Simulation summary

formula & system & functional & remark & IR intensity per cell summed over both in-plane directions [km/mol] \\
\hline
clean Si(111)-2×2 with adatoms & band of the Si-B stretch of BH2 bonded to Si (mixed with the motion of the slab's own bonds; one mode per cell) at the reacting site after the step BH3(g) → BH2* + H* (at an adatom and the nearest rest atom (bare Si and bare Si)), supercell cross-section 1.5 nm² & PBEsol & not checked against measurements; the product may have lower forms; rough, from few k-points & 8.8 \\
amorphous SiO2 surface with 4.1 OH groups per nm² & band of the Hf-Cl stretch of Cl bonded to Hf (mixed with the torsion of OH bonded to Si; one mode per cell) at the reacting site before the step O-H* + O-HfCl3* → (O)2HfCl2* + HCl (earlier: HfCl4 binds at O-H and loses Cl as HCl), supercell cross-section 1.5 nm² & PBEsol & not checked against measurements; one small patch, and a learned potential made the glass; less sure, as it couples to atoms that were held; rough, from few k-points & 59 \\